Calculated properties

trigonal AsP (space group P3m1), neutral O in an interstitial position (Oᵢ), 36-atom cell, As-rich | SevenNet-l3i5 (machine-learned potential) (remark: doubtful: it includes the strain energy of another functional's geometry) | formation energy E_f -0.11 eV
AlSb (space group F-43m), Fe substituting for Al, 1 in 27 | PET-OMat-S (machine-learned potential) | substitutional energy 1.94 eV